Calculated properties

Ag2W2O7 (Fd-3m) was studied in r2SCAN+U, where its mass of O2 liberated in step 1 per unit mass of starting material equals 2.3 %. Within r2SCAN meta-GGA, Ag2TeO4 (Fd-3m) is found to have a mass of O2 liberated in step 1 per unit mass of starting material of 2.9 %.